| Crystal | System | Functional | Remark | Quadrupole coupling C_Q of ⁷¹Ga [MHz] |
|---|---|---|---|---|
| amorphous GaZnO_x (Ga/Zn = 5/1) | Ga atom (bonded to 4 O at 1.82 to 1.86 Å), defect-free, quenched sample 7 | LAK on r2SCAN geometries | such values missed their lab check; a learned potential made the glass | -9.4 |
| In-Ga-Zn oxide (amorphous, 1:4:1 metal atomic ratio) | Ga atom (bonded to 4 O at 1.85 to 1.90 Å), defect-free, quenched sample 5 | LAK on r2SCAN geometries | such values missed their lab check; a learned potential made the glass; the sign means little, as η is near 1 | 13.1 |